DFT results

r²SCAN-D4//ωB97X-D3(BJ) run on gas-phase protolysis Mo((CH3)3CN)2(N(CH3)2)2 + CH3CH(CH3)OH → Mo(CH3CH(CH3)O)((CH3)3CN)2(N(CH3)2) + HN(CH3)2 (remark: the same calculation in ωB97M-V missed its lab check on transition metals' reaction enthalpies) finished: enthalpy of reaction at 298 K = -35.8 kJ mol⁻¹
ωB97M-V//ωB97X-D3(BJ) run on gas-phase protolysis Mo((CH3)3CN)2Cl2 + CH3OH → Mo((CH3)3CN)2(CH3O)Cl + HCl (remark: this method missed its lab check on transition metals' reaction enthalpies) finished: enthalpy of reaction at 298 K = 31.7 kJ mol⁻¹, free enthalpy of reaction ΔrG at 100 °C and 1 bar = 37.1 kJ mol⁻¹, free enthalpy of reaction ΔrG at 200 °C and 1 bar = 39.0 kJ mol⁻¹, free enthalpy of reaction ΔrG at 300 °C and 1 bar = 40.9 kJ mol⁻¹, free enthalpy of reaction ΔrG at 400 °C and 1 bar = 42.7 kJ mol⁻¹
PW6B95-D3(BJ)//ωB97X-D3(BJ) run on the gas-phase oxidative addition Ir(EtCp) + SiHCl3 → IrH(SiCl3)(EtCp) (remark: the same calculation in ωB97M-V missed its lab check on transition metals' reaction enthalpies; strong spin-orbit coupling is left out; an atom bridges the metal and another atom in the product) finished: enthalpy of reaction at 298 K = -362.4 kJ mol⁻¹
PW6B95-D3(BJ)//ωB97X-D3(BJ) run on gas-phase CH₃OH addition to W((CH₃)₃CN)2(N(CH₃)₂)2 forming W((CH₃)₃CNH)((CH₃)₃CN)(N(CH₃)₂)2(CH₃O) (remark: not checked against measurements) finished: enthalpy of reaction at 298 K = -58.9 kJ mol⁻¹
r²SCAN-D4//ωB97X-D3(BJ) run on the gas-phase ligand exchange SiF3CH2CH3 + Zn(C2H5)2 → SiF2(CH2CH3)2 + Zn(C2H5)F (remark: not checked against measurements) finished: enthalpy of reaction at 298 K = 32.6 kJ mol⁻¹
PBE0-D3(BJ)//ωB97X-D3(BJ) run on gas-phase protolysis ScCp2Cl + HBr → ScCp2Br + HCl (remark: the same calculation in ωB97M-V missed its lab check on transition metals' reaction enthalpies) finished: enthalpy of reaction at 298 K = -7.2 kJ mol⁻¹
PBE0-D3(BJ)//ωB97X-D3(BJ) run on the gas-phase protolysis MoH2Cl2 + H2 → MoH3Cl + HCl (remark: the same calculation in ωB97M-V missed its lab check on transition metals' reaction enthalpies) finished: enthalpy of reaction at 298 K = 138.9 kJ mol⁻¹
r²SCAN-D4//ωB97X-D3(BJ) run on metathesis reaction NiCl₂ + AlH(CH₃)₂ → NiHCl + Al(CH₃)₂Cl in the gas phase (remark: not checked against measurements) finished: enthalpy of reaction at 298 K = -17.3 kJ mol⁻¹
PBE0-D3(BJ)//ωB97X-D3(BJ) run on gas-phase protolysis Ti(N(CH3)2)3Cp + HCOOH → Ti(N(CH3)2)3(HCOO) + CpH (remark: the same calculation in ωB97M-V missed its lab check on transition metals' reaction enthalpies) finished: enthalpy of reaction at 298 K = -22.9 kJ mol⁻¹
PW6B95-D3(BJ)//ωB97X-D3(BJ) run on metathesis reaction MoHCl₄ + BH₃ → MoH₂Cl₃ + BH₂Cl in the gas phase (remark: not checked against measurements) finished: enthalpy of reaction at 298 K = -47.3 kJ mol⁻¹
optB88-vdW//PBE0-D3(BJ) run on gas-phase reaction cyclo[CH2CH2CHCHCHCHCHCH] → cyclo[CH2CHCHCHCHCHCHCH] + H finished: reaction enthalpy at 298 K = 228.2 kJ mol⁻¹
ωB97M-V//ωB97X-D3(BJ) run on the gas-phase insertion Ga(CH3)3 + GeH2 → Ga(GeH2CH3)(CH3)2 finished: enthalpy of reaction at 298 K = -177.4 kJ mol⁻¹, free enthalpy of reaction ΔrG at 100 °C and 1 bar = -123.7 kJ mol⁻¹, free enthalpy of reaction ΔrG at 200 °C and 1 bar = -108.9 kJ mol⁻¹, free enthalpy of reaction ΔrG at 300 °C and 1 bar = -94.1 kJ mol⁻¹, free enthalpy of reaction ΔrG at 400 °C and 1 bar = -79.5 kJ mol⁻¹
PW6B95-D3(BJ)//ωB97X-D3(BJ) run on the gas-phase ligand exchange ScCl3 + Ga(CH3)3 → Sc(CH3)Cl2 + Ga(CH3)2Cl (remark: not checked against measurements) finished: enthalpy of reaction at 298 K = 65.6 kJ mol⁻¹
PBE0-D3(BJ)//ωB97X-D3(BJ) run on the gas-phase abstraction Cu(dmap)2 + H → Cu(CH3N(CH3)CH2C(CH3)O)(dmap) + H2, dmap: 1-dimethylamino-2-propoxide (remark: the same calculation in ωB97M-V missed its lab check on transition metals' reaction enthalpies) finished: enthalpy of reaction at 298 K = -130.7 kJ mol⁻¹
r²SCAN-D4//ωB97X-D3(BJ) run on the gas-phase protolysis HfCl4 + (CH3)2NNH2 → Hf(CH3N(CH3)NH)Cl3 + HCl (remark: the same calculation in ωB97M-V missed its lab check on transition metals' reaction enthalpies) finished: enthalpy of reaction at 298 K = 15.6 kJ mol⁻¹
ωB97M-V//ωB97X-D3(BJ) run on gas-phase abstraction reaction of HfF₄ with SiCl₃ to give HfF₃ and SiCl₃F (remark: this method missed its lab check on transition metals' reaction enthalpies; strong spin-orbit coupling is left out) finished: enthalpy of reaction at 298 K = 12.0 kJ mol⁻¹, free enthalpy of reaction ΔrG at 100 °C and 1 bar = 11.1 kJ mol⁻¹, free enthalpy of reaction ΔrG at 200 °C and 1 bar = 11.3 kJ mol⁻¹, free enthalpy of reaction ΔrG at 300 °C and 1 bar = 11.6 kJ mol⁻¹, free enthalpy of reaction ΔrG at 400 °C and 1 bar = 12.0 kJ mol⁻¹